vdW-DF2 run on SiHCl3 on clean W(110), coverage 0.88 per nm², intact (remark: the same calculation in r2SCAN+rVV10 missed its lab check; at best metastable, as a reacted form is lower in r2SCAN+rVV10) finished: adsorption energy, defined as E(adsorbate/surface) − E(surface) − E(free adsorbate) = -0.37 eV
r2SCAN on r2SCAN+rVV10 geometries run on glassy TiO2, reaction Ti-O + HF → Ti-F + H-O of one molecule with one Ti-O bond, at the bond with the lowest transition state found (remark: barely checked against measurements; a learned potential made the glass; probably about 0.2 eV too low, to judge by coupled cluster on molecules; the search is unsure in glasses with a metal; the molecule may have easier ways to react; the attacked bond doesn't fully break; includes the molecule's move from another atom, where it may react more easily) finished: activation barrier ΔE‡ referenced to the molecule's most stable precursor state at the bond = 0.13 eV
transition-state theory on r2SCAN+rVV10 run on bare Cu(111), reaction HfCp(NMe2)3 → C11H22HfN3* + H* (by C-H scission; HfCp(NMe2)3 = (cyclopentadienyl)tris(dimethylamido)hafnium) at a full inhibitor layer of acetic acid (bound by AcOH → C2H3O2* + ½ H2; 6.7 per nm²), 1.48 nm² cell, gas at 10 Pa (remark: not checked against measurements; a product has no bond to the surface, and might desorb; assumes that the H is carried off; the inhibitors move aside, over an unknown barrier; with estimated vibrations) finished: log10(net TOF / s⁻¹) at 150 °C, without competing reactions = -22.0, log10(net TOF / s⁻¹) at 250 °C, without competing reactions = -18.3, log10(net TOF / s⁻¹) at 350 °C, without competing reactions = -15.8
HSE06-D3(BJ)//r2SCAN+rVV10 run on amorphous Si3N4 slab bearing 4.3 NH2 and 4.3 NH per square nanometer of surface, etch step (*N)2SiF2 + H2O(g) → (*N)SiF2(OH) + *NH (H2O breaking the Si-N back bond; once the site has reacted with 1 HF), at the Si that starts bonded to F at 1.59, F at 1.60, N at 1.72 and N at 1.73 Å, whose 1.72 Å bond breaks, 1.16 nm² cell (remark: its edge-sharing tetrahedra may be unusually reactive; one patch of a glass that a learned potential made; one site of one small amorphous model; the surface is metastable, as it has a lower form) finished: computed band gap of the thin slab with adsorbed products, including surface states = 4.71 eV
rev-vdW-DF2 run on reaction SiIN(C(CH3)(NCH3))(CH3)* → SiN(C(CH3)(NCH3))(CH3)* + I* on Sc/Si-terminated ScSi(010) (axes c < a < b) (remark: not checked against measurements; the program warned about an electronic state) finished: energy change of the surface reaction, each species adsorbed on its own = -1.26 eV
B2GP-PLYP-D3(BJ)//ωB97X-D3(BJ) run on gas-phase dissociation SiCl3(OtBu) → SiCl2(OtBu) + Cl (remark: not checked against measurements) finished: dissociation energy at 0 K = 4.73 eV
RPBE on rescaled PBEsol geometries run on nickel (Ni) (No. 225), atomic O_ads on the (111) face, unreconstructed, with the A step (close-packed, with a square microfacet), on the vicinal (557) surface with terraces 12.0 Å wide, one O per 7.3 Å of step, with O at the step, in an hcp hollow, bonded to 2 Ni of the step's edge and 1 Ni of the terrace (remark: not checked against measurements) finished: ΔE vs. lowest-energy terrace site = -0.17 eV
scalar-relativistic r2SCAN run on Kr + Hf system (two neutral atoms in free space), lowest electronic state found, positive if the Hf end is positive finished: μ at 0.35 Å separation = -0.37 D, μ at 0.4 Å separation = 2.06 D, μ at 0.45 Å separation = 2.07 D, μ at 0.5 Å separation = -1.48 D, μ at 0.6 Å separation = -4.27 D, μ at 0.7 Å separation = -4.19 D